DFT results

* a-InGaZnO4 obtained at a quenching rate of 3 K ps⁻¹, Ga atom (with a share of the trapped electrons; neighbours O at 1.90, 1.94 and 1.97 Å; nearest metal In at 2.71 Å; 1.58 Å from the defect) at an O vacancy holding one H (charge -1; as H on metal; the missing O was bonded to 1 In and 2 Ga; nearest metals Ga at 1.6 Å, In at 1.6 Å, Ga at 2.2 Å, In at 3.1 Å and Ga at 3.6 Å): HSE06 on r2SCAN geometries (remark: such values missed their lab check; a learned potential made the glass; metals trap two of the electrons, and in HSE06 such forms are almost never as stable as charge +1) nuclear quadrupole coupling constant C_Q of ⁷¹Ga -23.0 MHz, electric field gradient asymmetry parameter 0.07